rev-vdW-DF2//r²SCAN+rVV10 gives the reaction Ru(dmbd)(CO)3 → Ru(dmbd)(CO)2* + CO* (Ru(dmbd)(CO)3 = tricarbonyl(2,3-dimethylbutadiene)ruthenium) at a full inhibitor layer of ethanol (bound by EtOH → C2H5O* + ½ H2; 6.7 per nm²) on clean TiN(100) surface (1.78 nm² cell) (remark: not checked against measurements; an unconfirmed saddle) a transition-state energy (relative to the separated reactants) of 1.80 eV, an activation barrier (from the adsorbed state) of 2.17 eV and a shift of the transition-state energy by the inhibitor (inhibited less uninhibited surface, each at its best site) of 2.36 eV.

r²SCAN ΔSCF on r²SCAN+rVV10 geometries predicts that a C atom (in CH3; bonded to 3 H, and to Si of the surface; one of 3 alike) of reacted AlMe3 (split into Al (on N) and 3 × CH3 (on Si)) on bare β-Si₃N₄ (0001) surface (coverage 0.67 per nm²) (remark: not checked against measurements; the surface is metastable, as it has a lower form; other products may be lower) has a core-level C 1s binding-energy shift (relative to C bonded to 3 H and Al in gaseous AlMe3) of -0.03 eV, an initial-state part of the C 1s shift (relative to C bonded to 3 H and Al in gaseous AlMe3) of 1.24 eV and a final-state (screening) part of the C 1s shift (relative to C bonded to 3 H and Al in gaseous AlMe3) of -1.27 eV.

PBE0-D3(BJ)//ωB97X-D3(BJ) predicts that gaseous PtO (name: platinum monoxide) (remark: not checked against measurements; includes a large, rough spin-orbit shift) has a vertical electron affinity of 2.07 eV, an adiabatic electron affinity of 2.08 eV and an anion vertical detachment energy of 2.15 eV.

PBEsol on HSE06 geometries gives interstitial hydrogen neighboring an indium monovacancy (Hᵢ–V_In) in ZnGaInO₄ [#10] (Ga and Zn ordered in rows, charge -1, spin 1/2, on the In site with 6 O at a mean 2.19 Å, about Cs symmetry) a net spin on all the Ga atoms of 0.00 electrons, a net spin on all the H atoms of 0.00 electrons, a net spin on all the In atoms of -0.01 electrons, a net spin on all the O atoms of 0.94 electrons and a net spin on all the Zn atoms of 0.07 electrons.